Computed values

NbWSi4, slab model of the (010) surface, ~12 Å slab cut parallel to the {001} planes of the tetragonal parent structure by PBE → lattice constant a 4.603 Å, lattice constant b 4.603 Å, mean distance to the nearest neighbour 2.576 Å, height between the outermost atoms 10.43 Å